Q: What does r²SCAN molecular dynamics give for one impact of a neutral 12 eV H atom on clean (100) surface of silicon with buckled dimers in a p(2×2) arrangement (target at 0 K, bombarded at normal incidence, line of incidence 1.79 Å from Si in the surface plane and 0.84 Å from Si 1.4 Å beneath it, depth zero at the highest host atom, negative on the vacuum side) (remark: one trajectory, not a mean)?
A: The kinetic energy (KE) of the substrate atoms at a simulation time of 0.2 fs is 0.00 eV, the kinetic energy (KE) of the substrate atoms at a simulation time of 1.5 fs is 0.00 eV, the kinetic energy (KE) of the substrate atoms at a simulation time of 2.8 fs is 0.00 eV, the kinetic energy (KE) of the substrate atoms at a simulation time of 4 fs is 0.00 eV, the kinetic energy (KE) of the substrate atoms at a simulation time of 5.3 fs is 0.01 eV and the kinetic energy (KE) of the substrate atoms at a simulation time of 6.6 fs is 0.03 eV.

Q: What does r²SCAN molecular dynamics give for one impact of a neutral 25 eV H atom on rearranged amorphous Si3N4 with F and NH (perpendicular incidence, path 1.77 Å from H lying 0.7 Å above the top and 1.30 Å from N lying at the top itself, slab temperature 0 K, depths referenced to the highest host atom, positive downward) (remark: the total energy wasn't well conserved; one trajectory, not a mean; a learned potential made the glass)?
A: The kinetic energy (KE) of the substrate atoms at a simulation time of 0.1 fs is 0.00 eV, the kinetic energy (KE) of the substrate atoms at a simulation time of 1 fs is 0.00 eV, the kinetic energy (KE) of the substrate atoms at a simulation time of 2 fs is 0.00 eV, the kinetic energy (KE) of the substrate atoms at a simulation time of 2.9 fs is 0.00 eV, the kinetic energy (KE) of the substrate atoms at a simulation time of 3.8 fs is 0.00 eV and the kinetic energy (KE) of the substrate atoms at a simulation time of 4.8 fs is 0.02 eV.